Calculated properties

InGaPSb (P-4m2), As substituting for Sb (next to 4 Ga), 1 in 8 by WC (remark: doubtful: it includes the strain energy of another functional's geometry) => ΔE_sub -0.4 eV
orthorhombic cesium tetrafluoroborate (CsBF4) (Pnma), Ra incorporated on the Cs sublattice (RaCs), substitution level 1/4 by DFT-PBEsol (remark: doubtful: the cell isn't fully relaxed) => ΔE_sub 1.6 eV